DFT results

B48 Li1 Mn3 Sc1 Si8 (Pm, #6)
functional: DFT (r2SCAN)
volumetric mass density: 2.83 g/cm³
energy relative to competing phases: 52 meV per atom
atomisation energy per atom: 5.84 eV per atom
DOS at EF: 0.13 per eV per atom

Zr2Mn5Sn3 (I4/mmm)
functional: DFT (r2SCAN)
formation energy per atom: -0.26 eV per atom

Ca1 Ir2 O5 (Cmcm, #63)
functional: DFT (r2SCAN)
mean atomic volume: 11.9 Å3/atom

Cu1 Ge1 In2 O6 (C2/c, #15)
functional: r²SCAN+rVV10
mean atomic volume: 12.2 Å3/atom

Cu3 O6 V1 (P-1, #2)
functional: hybrid DFT (HSE06)
calculated band gap: 1.67 eV

C1 N3 Ta1 (Pm, #6)
functional: r²SCAN+rVV10
volumetric mass density: 6.20 g/cm³
energy relative to competing phases: 487 meV per atom
atomisation energy per atom: 6.31 eV per atom

BiFe3O6 (Pna21)
functional: r²SCAN+U+rVV10
mean atomic volume: 12.0 Å3/atom

Cu2 F1 N1 O4 (Fdd2, #43)
functional: r²SCAN+rVV10
net magnetization: 0.00 μB/atom

Fe5 Pd1 Sb4(001) surface (Cm, #8)
functional: DFT (r2SCAN)
surface energy: 0.50 J m-2

Si3 Ti7 (Fmmm, #69)
functional: DFT (r2SCAN)
formation energy per atom: -0.63 eV per atom

Cr1 Ni1 Si4 Y2(013) surface (Pmmn, #59)
functional: DFT (r2SCAN)
WF: 3.69 eV

Co2FeRuS5 (I-4m2)
functional: r²SCAN+rVV10
net magnetization: 0.09 μB/atom